Fe3Co3Si2 in P-4m2, No. 115, transition: Curie by PBE linear response → Weiss constant θ from linear-response Jij 1316 K, magnon bandwidth from linear-response theory 899 meV, linear-response spin-wave stiffness constant 501 meV Å²